Calculated properties

Si hopping along Si⁰-Si²⁺-O at a Si(110)/SiO2 interface, model G (entry 40: Si-Si 2.35 Å, Si-O-Si 145°) at -3.0% strain by HSE06 (VASP, on relaxed structures, arrangements: 3) -> form. energy w.r.t. the atom in c-Si 2.70 eV
Si⁴⁺–O–Si⁴⁺ diffusion path of germanium across site 28 (Si–O–Si = 136°) in a-SiO2 in the presence of an O vacancy by HSE06 -> form. energy w.r.t. the atom in c-Si 4.63 eV, total-energy change for the migration step 0.450 eV, migration energy barrier 0.76 eV